Calculations on Sc$_4$Pd$_4$Pt$_5$ in No. 87 with r²SCAN yield a theoretical electronic band gap E$_g$ with SOC included of 0.00 eV.

With r²SCAN, we obtain for Y$_2$PdAu$_3$Ge$_4$ in No. 115 a theoretical electronic band gap E$_g$ with SOC included of 0.00 eV.

Calculations on YMg$_2$SnN in No. 123 with HSE06 yield a theoretical electronic band gap E$_g$ with SOC included of 0.00 eV.

With r²SCAN, we obtain for VAu$_5$ in No. 65 a theoretical electronic band gap E$_g$ with SOC included of 0.00 eV.

With r²SCAN, we obtain for La$_2$MnPt$_4$Ga$_3$ in No. 115 a theoretical electronic band gap E$_g$ with SOC included of 0.00 eV.

Calculations on Li2MnUTe4 in P2/m with r2SCAN+rVV10 yield a theoretical electronic band gap E$_g$ with SOC included of 0.00 eV.

Calculations on TaAl12 in Im-3 with r²SCAN yield a theoretical electronic band gap E$_g$ with SOC included of 0.00 eV.

Calculations on La$_8$SiTe$_4$S$_3$ in No. 166 with HSE06 yield a theoretical electronic band gap E$_g$ with SOC included of 0.00 eV.

Calculations on Hf$_3$Ir$_2$Si$_3$ in No. 63 with r²SCAN yield a theoretical electronic band gap E$_g$ with SOC included of 0.00 eV.

Calculations on Sc$_3$Au$_2$Sn$_3$ in No. 189 with r²SCAN yield a theoretical electronic band gap E$_g$ with SOC included of 0.00 eV.

Calculations on Sc$_2$TiSnC in No. 123 with r²SCAN yield a theoretical electronic band gap E$_g$ with SOC included of 0.00 eV.

Calculations on ZrTiTe in No. 62 with HSE06 yield a theoretical electronic band gap E$_g$ with SOC included of 0.00 eV.

With r²SCAN, we obtain for Ag$_8$Al$_2$Sn in No. 12 a theoretical electronic band gap E$_g$ with SOC included of 0.00 eV.

Calculations on Hf$_3$FeZn in No. 69 with r²SCAN yield a theoretical electronic band gap E$_g$ with SOC included of 0.00 eV.

Calculations on AuAsTe2 in P4/mmm with HSE06 yield a theoretical electronic band gap E$_g$ with SOC included of 0.00 eV.

With HSE06, we obtain for Mg$_4$TaNb$_3$N$_8$ in No. 166 a theoretical electronic band gap E$_g$ with SOC included of 0.00 eV.